gas-phase dissociative ionization e⁻ + TeH(SMe) → TeH + SMe⁺ (rearranged) + 2 e⁻ / ωB97M-V//ωB97X-D3(BJ) (remark: not checked against measurements) / thermochemical threshold energy at 0 K: 9.87 eV
Q³ α-cristobalite SiO2(101) surface (4.9 SiOH nm⁻²), band of the scissor of CH2 bonded to C and N (mixed with the antisymmetric deformation of CH3 bonded to C; 2 modes per cell) at the reacting site after the step O-SiMe3* + SiH2(NEt2)2 → O-SiH2(NEt2)* + SiMe3(NEt2) (earlier: SiMe3(NMe2) binds at O-H and loses NMe2 as HNMe2), 1.6 nm² supercell / rev-vdW-DF2 (remark: such values missed their lab check in r2SCAN+rVV10; the product may have lower forms) / harmonic wavenumber (intensity-weighted mean): 1447 cm-1
sapphire (aluminum oxide), platinum incorporated on the aluminum sublattice, charge -2, spin 1/2, about C1 symmetry, nucleus: O with 3 Al at 1.79 to 1.88 Å and 1 Pt at 2.12 Å, 2.12 Å from the atom with the most spin / r2SCAN on HSE06 geometries (remark: this charge is never the stable one) / quadrupole coupling eQVzz/h of ¹⁷O: 1.60 MHz / net spin on the atom (in its Voronoi cell): 0.094 electrons
dissociation step *SiF2(CH3)2 → *SiF2CH3 + *CH3 on the (111) facet of Pt / harmonic transition-state theory on RPBE//rev-vdW-DF2 (remark: the reactant is unbound in this method, so this means little) / log10 of the forward rate constant in s⁻¹ (200 °C): -6.2 / log10 of the forward rate constant in s⁻¹ (300 °C): -3.2 / log10 of the forward rate constant in s⁻¹ (400 °C): -1.1
reaction Ru(hfac)2(CO)2* → Ru(hfac)2(CO)* + CO* on Ru(0001) precovered with 0.6 hfac per nm², 1.59 nm² cell, hfac: hexafluoroacetylacetonate / r2SCAN+rVV10//rev-vdW-DF2 (remark: the same calculation in rev-vdW-DF2 missed its lab check on clean surfaces' barriers) / energy of the transition state less that on the clean surface, both relative to the gas: -0.04 eV
AsH3 on aminated m-HfO2(001) with 3.8 nm⁻² of bridging NH2 and 3.8 nm⁻² of bridging OH, associative (non-dissociative) adsorption at 0.95 nm⁻² / RPBE-D3//r2SCAN+rVV10 (remark: not checked against measurements; the surface is metastable, as it has a lower form) / adsorption energy (negative if bound): -0.36 eV
AlN(0001) with H2O adsorbed on a quarter of the first-layer Al atoms and OH on all the others, Br atom (no bond to the surface; accepting 3 H bonds from O) of reacted HBr (split into Br (with no bond to the surface) and H (on O)), at a coverage of 1.00/nm² / HSE06 ΔSCF on r2SCAN+rVV10 geometries (remark: not checked against measurements; the slab has an unscreened polarization field; the surface is metastable, as it has a lower form; other products may be lower) / core-level Br 3d5/2 binding-energy shift (relative to Br bonded to H in gaseous HBr): -4.68 eV
reaction MoCp(CO)2(NO)* → Mo(CO)2(NO)* + (Cp)* on Mo(110) precovered with 9.1 CO per nm², 1.75 nm² surface supercell / RPBE//rev-vdW-DF2 (remark: an adsorbed state may be short-lived; a lower path may have been missed; only an estimate, as no saddle converged) / activation barrier from the adsorbed reactant: 3.83 eV